First-principles data

rev-vdW-DF2 run on GeC2O4 [C2/c] finished: formation energy = -1.21 eV atom⁻¹
vdW-DF-cx run on Ge3Si4 [R-3m] (remark: doubtful: it includes the strain energy of another functional's geometry) finished: formation energy = 0.33 eV atom⁻¹
BLYP run on V2Pd3 [I4/mmm] (remark: doubtful: it includes the strain energy of another functional's geometry) finished: formation energy = -0.18 eV atom⁻¹
DFT-LDA run on ScTiO3 [Pmn21] (remark: doubtful: it includes the strain energy of another functional's geometry) finished: formation energy = -3.55 eV atom⁻¹
PET-MAD-S 1.6 (machine-learned potential) run on Pb2Hg2S3Te [R3m] finished: formation energy = -0.30 eV atom⁻¹
r²SCAN+rVV10 run on AgCo3Al4 [P4/mmm] finished: formation energy = -0.42 eV atom⁻¹
r2SCAN meta-GGA run on TiAg2Al4 [R-3m] finished: formation energy = -0.14 eV atom⁻¹
GGA-PBEsol run on Au2CuSbS4 [I-42m] finished: formation energy = -0.03 eV atom⁻¹
PET-OMat-S (machine-learned potential) run on Pb2Hg2SSe3 [R3m] finished: formation energy = -0.27 eV atom⁻¹
GGA-PBEsol run on Nb3Cr8Zn [P3m1] finished: formation energy = 0.05 eV atom⁻¹
r²SCAN-L run on Nb3S4Se2 [P3m1] (remark: doubtful: it includes the strain energy of another functional's geometry) finished: formation energy = -1.09 eV atom⁻¹
r2SCAN meta-GGA run on Rb2ScAlF4Cl4 [I4/mmm] finished: formation energy = -3.04 eV atom⁻¹
GGA-PBEsol run on Y2MnCuSi4 [Amm2] finished: formation energy = -0.62 eV atom⁻¹
rVV10 run on C2H12F6N6Ti [C2/m] finished: formation energy = -1.18 eV atom⁻¹
DFT-LDA run on In5GaSb6 [P3m1] (remark: doubtful: it includes the strain energy of another functional's geometry) finished: formation energy = -0.06 eV atom⁻¹
GGA-PBEsol run on Cd2Zn2Hg2S3Se3 [P1], P1 order with 56% unlike pairs finished: formation energy = -0.48 eV atom⁻¹
r2SCAN meta-GGA run on SrCoPdO6 [P-31m] finished: formation energy = -1.18 eV atom⁻¹
vdW-DF-cx run on Pb2Sn3HgTe6 [C2/m] (remark: doubtful: it includes the strain energy of another functional's geometry) finished: formation energy = -0.31 eV atom⁻¹
DFT-LDA run on Ti5ZnGe2 [I4/mmm] (remark: doubtful: it includes the strain energy of another functional's geometry) finished: formation energy = -0.33 eV atom⁻¹
GGA-PBEsol run on Cu6Se [R-3m] finished: formation energy = 0.10 eV atom⁻¹
GGA-PBEsol run on thallium hexafluoroantimonate (TlSbF6) [R-3] finished: formation energy = -2.28 eV atom⁻¹
GGA-PBEsol run on Pb4SbBr5 [C2/m] finished: formation energy = -0.76 eV atom⁻¹
PET-MAD-S 1.6 (machine-learned potential) run on BaAg2ZnSb [Imm2] finished: formation energy = -0.40 eV atom⁻¹
optPBE-vdW run on PtNiCuAl [Pmmm] finished: formation energy = -0.56 eV atom⁻¹
r2SCAN meta-GGA run on ordered TiS0.2Se1.8 [P3m1] (remark: doubtful: it includes the strain energy of another functional's geometry) finished: formation energy = -1.32 eV atom⁻¹
PET-MAD-S 1.6 (machine-learned potential) run on BaGaGeF [P4/nmm] finished: formation energy = -1.86 eV atom⁻¹
TM run on stannic oxide (SnO2) [C2/m] (remark: doubtful: it includes the strain energy of another functional's geometry) finished: formation energy = -1.80 eV atom⁻¹; vs expt.: SnO2 (tetragonal, P42/mnm): formation enthalpy -577.63 kJ/mol, or -1.9956 eV/atom (298 K)
GGA-PBEsol run on Pd2AgSn [Pmmm] finished: formation energy = -0.35 eV atom⁻¹
GGA-PBEsol run on ZrSeTe [I212121] finished: formation energy = -0.68 eV atom⁻¹
MACE-MPA-0 (machine-learned potential) run on Ba3TaO6 [C2/m] finished: formation energy = -2.83 eV atom⁻¹
rev-vdW-DF2 run on Ca3Ag2Sn2Sb4 [P-3m1] finished: formation energy = -0.53 eV atom⁻¹
r2SCAN meta-GGA run on Sr2IrGa2 [C2/m] finished: formation energy = -0.54 eV atom⁻¹